When an O atom (neighbours Ga at 1.85 Å (which has 4 O), Zn at 1.91 Å (3 O), Ga at 1.92 Å (3 O); 3.11 Å from the defect) at an O vacancy holding two H (charge +1; as H2; the missing O was bonded to 1 Ga and 2 Zn; nearest metals Ga at 1.8 Å, Zn at 2.6 Å, Zn at 2.8 Å, In at 3.1 Å and Ga at 3.7 Å) in low-density a-InGaZnO₄ model with ρ = 4.75 g·cm⁻³ is calculated with HSE06 on r2SCAN geometries (remark: a learned potential made the glass; the structure isn't a minimum in HSE06; this form is never the stable one in HSE06), the site-projected s spin magnetisation (PAW sphere) is 0.011 electrons and the np↑ − np↓ within the atomic PAW sphere is 0.063 electrons.